Simulation summary

C on N's site next to a vacancy of Al in wurtzite AlN [P63mc] (in its lowest form at each charge) was studied in HSE06 hybrid DFT (remark: the pair may not be bound; not checked against measurements), where its relaxation volume ΔV_rel of the -3 charge state, Fermi energy at the valence band edge equals 9.7 Å^3, its Ω_rel for q = -3 with E_F at the conduction-band minimum equals -11.2 Å^3, its strain derivative of the defect formation energy, dE_f/dε, for biaxial tension in the (001) plane, q = -3, E_F at the VBM equals -555 meV/%, its strain derivative of the defect formation energy for uniaxial stress along [100] (tensile strain positive), charge state -3, E_F at the VBM, minimum over defect orientations equals -229 meV/% and its maximum strain derivative of the defect formation energy over orientations, uniaxial tension along [100], charge state -3, Fermi level at the VBM equals -181 meV/%.

Within r2SCAN meta-GGA, Al-site Mo in alpha-Al2O3 [R-3c] (global-minimum configuration found for each charge state) (remark: not checked against measurements) is found to have a relaxation volume ΔV_rel of the +1 charge state, Fermi energy at the valence band edge of 8.3 Å^3 and an Ω_rel for q = +1 with E_F at the conduction-band minimum of 16.3 Å^3.

Si-site B in beta-Si3N4 (global-minimum configuration found for each charge state) was studied in r2SCAN meta-GGA (remark: not checked against measurements), where its relaxation volume ΔV_rel of the -1 charge state, Fermi energy at the valence band edge equals -6.9 Å^3, its Ω_rel for q = -1 with E_F at the conduction-band minimum equals -9.2 Å^3, its strain derivative of the defect formation energy, dE_f/dε, for biaxial tension in the (001) plane, q = -1, E_F at the VBM equals 179 meV/%, its strain derivative of the defect formation energy for uniaxial stress along [100] (tensile strain positive), charge state -1, E_F at the VBM, minimum over defect orientations equals 49 meV/% and its maximum strain derivative of the defect formation energy over orientations, uniaxial tension along [100], charge state -1, Fermi level at the VBM equals 58 meV/%.

Within r2SCAN meta-GGA, hafnium antisite on the silicon site paired with silicon interstitial in Hf2Si [I4/mcm] (minimum-energy arrangement from the configurations searched) is found to have a relaxation volume V_rel calculated with a supercell of 96 lattice sites of 30.5 Å^3.

Within HSE06 hybrid DFT, Mn on Si's site in 3C-SiC [F-43m] (in its lowest form at each charge) (remark: not checked against measurements) is found to have a relaxation volume ΔV_rel of the -1 charge state, Fermi energy at the valence band edge of 5.0 Å^3, an Ω_rel for q = -1 with E_F at the conduction-band minimum of 5.4 Å^3, a (dE_f/dε_∥)_min over orientations, (001) biaxial strain, tension positive, q = -1, E_F = E_VBM of -178 meV/%, a biaxial strain coefficient of the defect formation energy ((001) plane, tensile positive), highest value over all orientations, charge state -1, Fermi energy at the valence-band edge of -56 meV/%, a strain derivative of the defect formation energy for uniaxial stress along [110] (tensile strain positive), charge state -1, E_F at the VBM, minimum over defect orientations of -94 meV/% and a maximum strain derivative of the defect formation energy over orientations, uniaxial tension along [110], charge state -1, Fermi level at the VBM of -30 meV/%.

Substitutional Be in Al [Fm-3m] was studied in r2SCAN meta-GGA, where its relaxation volume V_rel calculated with a supercell of 216 lattice sites equals -6.8 Å^3 and its distance from the point-defect atom to the closest aluminum atom equals 2.77 angstrom.

Within HSE06 hybrid DFT, Hf-site Ag in ordered Hf0.5Zr0.5O2 [Pc] (alloy with ordered site occupancies, energetically preferred defect structure taken separately for each charge) (remark: not checked against measurements) is found to have a relaxation volume ΔV_rel of the -1 charge state, Fermi energy at the valence band edge of 1.4 Å^3, an Ω_rel for q = -1 with E_F at the conduction-band minimum of -0.3 Å^3, a strain derivative of the defect formation energy, dE_f/dε, for biaxial tension in the (001) plane, q = -1, E_F at the VBM of 50 meV/% and a dE^f/dε under [100] uniaxial tension, charge state -1, E_F = E_V of 10 meV/%.

Tc on Ga's site in beta-Ga2O3 [C2/m] (in its lowest form at each charge) was studied in DD-r2SCAN (remark: not checked against measurements), where its relaxation volume ΔV_rel of the +2 charge state, Fermi energy at the valence band edge equals 3.5 Å^3 and its Ω_rel for q = +2 with E_F at the conduction-band minimum equals 17.8 Å^3.